Simulation summary

| compound | space group | functional | formation energy [eV atom⁻¹] |
|---|---|---|---|
| Ca₂In | I4/mmm | rev-vdW-DF2 | -0.36 |